Calculated properties

With r2SCAN+rVV10, we obtain for the band of the bend of SiH bonded to three Si (mixed with the rock of BH2 bonded to Si; 7 modes per cell) at the reacting site after the step BH3(g) → BH2* + H* (at two bonded surface atoms (bare Si and bare Si)) on otherwise H-covered Si(110) (1.3 nm² cell) (remark: not checked against measurements; this method's intensities are noisy on Si and Ge, and weak ones by twofold or more; the product may have lower forms) an I_IR per cell (E ⊥ surface) of 3.3 km/mol.

Calculations on the band of the bend of OH bonded to Si (mixed with the motion of the slab's own bonds; antisymmetric Si-O stretch of OH bonded to Si; the 2nd highest in wavenumber of 4 such; 2 modes per cell) on amorphous SiO2 surface with 4.1 OH groups per nm² (cell area 1.5 nm²) with GGA-PBEsol (remark: not checked against measurements; one small patch, and a learned potential made the glass) yield an I_IR per cell (E ⊥ surface) of 0.1 km/mol.